Calculated properties

r2SCAN run on CsRu(SO₄)₂ in C2/m finished: magnetic transition temperature (MFA) = 73 K, TCW = -76 K
r²SCAN+U run on Li2Cu2TeO6 in C2/m finished: magnetic transition temperature (MFA) = 56 K, TCW = -20 K, magnon bandwidth = 37 meV, fastest spin-wave speed = 15 km s⁻¹, min. magnon speed = 0.21 km s⁻¹